| Compound | Theory | Remark | Result |
|---|---|---|---|
| amorphous ZnO-Ga2O3-In2O3-SnO2 (molar ratio 77.5:11.6:4:6.9) | r²SCAN+rVV10 | a learned potential made the glass | gravimetric density 5.679 g/cm3; Young's modulus 101 GPa; average cation CN 4.47; average nearest-neighbor bond length 1.989 Å; formation energy per atom (E_form) -1.68 eV/atom |
| amorphous Zr83La17 oxynitride with 5% N | r²SCAN+rVV10 | a learned potential made the glass | gravimetric density 5.625 g/cm3; Young's modulus 126 GPa; average cation CN 6.56; average nearest-neighbor bond length 2.212 Å; formation energy per atom (E_form) -3.58 eV/atom |
| amorphous HfO2-TiO2 (47 mol% TiO2, balance HfO2) | r²SCAN+rVV10 | a learned potential made the glass | gravimetric density 7.041 g/cm3; Young's modulus 142 GPa; average cation CN 6.14; average nearest-neighbor bond length 2.037 Å; formation energy per atom (E_form) -3.53 eV/atom |
| amorphous As11Te50Se39 | r²SCAN+rVV10 | a learned potential made the glass | gravimetric density 5.224 g/cm3; Young's modulus 18.1 GPa; average coordination number Z 2.30; average nearest-neighbor bond length 2.639 Å; formation energy per atom (E_form) 0.0752 eV/atom |
| amorphous Te36S25Se25Ge14 | r²SCAN | a learned potential made the glass | static k value 16.1 |
| amorphous Te53In20Ge15As12 | r²SCAN with HSE06's shift | a learned potential made the glass | index of refraction at 1550 nm 4.065 |
| amorphous Sb60Si7Te17S16 | r²SCAN+rVV10 | a learned potential made the glass | gravimetric density 5.304 g/cm3; Young's modulus 25.6 GPa; average coordination number Z 2.83; average nearest-neighbor bond length 2.744 Å; formation energy per atom (E_form) -0.0494 eV/atom |
| amorphous Te30Se26Ge24Sb20 | r²SCAN+rVV10 | a learned potential made the glass | gravimetric density 5.299 g/cm3; Young's modulus 22.4 GPa; average coordination number Z 2.76; average nearest-neighbor bond length 2.669 Å; formation energy per atom (E_form) -0.0594 eV/atom |